Q: What does r²SCAN+rVV10 give for a (1 0 1)-oriented surface of vanadium antimonate (space group I4_1/amd, #141)?
A: The ionization potential is 5.95 eV.

Q: What does r²SCAN give for the (211) surface of cubic BaSnO3 (space group Pm-3m)?
A: The surface energy is 1.40 J/m2.